Computed values

Calculations on PrAgAs2 (Pnma) with r2SCAN meta-GGA yield a mean Bader charge (Pr) of 1.65 e, a mean Bader charge (Ag) of 0.01 e and a mean Bader charge (As) of -0.83 e.
With r2SCAN+U, we obtain for CoTaNbO6 (cobalt tantalum niobium oxide) (P42nm, tetragonal) a mean Bader basin volume (Co) of 9.2 Å³, a mean Bader basin volume (Ta) of 9.0 Å³, a mean Bader basin volume (Nb) of 8.9 Å³ and a mean Bader basin volume (O) of 12.7 Å³.
With r2SCAN meta-GGA, we obtain for BaIr2Ge2 (Fddd) an interband ε2 (3 eV) of 9.6 and an interband ε2 (5 eV) of 7.7.
Calculations on V3W2Cr (Cmmm) with r2SCAN meta-GGA yield a states at the Fermi level per eV per atom of its element (V 3d) of 0.76, a states at the Fermi level per eV per atom of its element (W 5d) of 0.43 and a states at the Fermi level per eV per atom of its element (Cr 3d) of 0.79.
With r2SCAN meta-GGA, we obtain for the Sr-In compound Sr2In3 (Cmce, orthorhombic) a unscreened plasma energy of free electrons of 3.30 eV, a least unscreened plasma energy over polarisations of 2.09 eV, a lowest plasmon of 10.27 eV, a plasmonic quality −ε1/ε2 at 633 nm of 0.28, a sunlight absorbed by an opaque piece of 39 % and a daylight through a 10 nm film of 29 %.
Calculations on BiCdVO5 (bismuth cadmium vanadium oxide) (Pna21, orthorhombic) with r2SCAN meta-GGA yield a mean Bader basin volume (Bi) of 19.2 Å³, a mean Bader basin volume (Cd) of 15.2 Å³, a mean Bader basin volume (V) of 7.4 Å³ and a mean Bader basin volume (O) of 14.6 Å³.
With r2SCAN meta-GGA, we obtain for beta-Zr (Im-3m, cubic) a permittivity at 633 nm (ε1) of -5.7 and a permittivity at 633 nm (ε2) of 8.7.
Calculations on LaPd6B (lanthanum palladium boride) (R-3m, rhombohedral) with r2SCAN meta-GGA yield a reflectance (450 nm) of 46 %, a reflectance (550 nm) of 45 %, a reflectance (633 nm) of 51 % and a reflectance (650 nm) of 52 %.